Computed values

beta-gallium oxide, Be_Ga-V_O, spin-1/2 complex with net charge 0 and nearly Cs symmetry, on the gallium and oxygen sites with 4 O and 3 Ga neighbors at mean distances of 1.84 and 1.91 Å respectively / PBEsol on HSE06 geometries (remark: this charge is never the stable one) / sum of Be atomic spin populations 0.03 electrons / sum of Ga atomic spin populations 0.51 electrons / sum of O atomic spin populations 0.46 electrons
carbon (No. 227), Be_C-Mg_C, charge state 0, S = 1, approximately C_3v symmetry / HSE / sum of Be atomic spin populations 0.00 electrons / sum of C atomic spin populations 1.90 electrons / sum of Mg atomic spin populations 0.10 electrons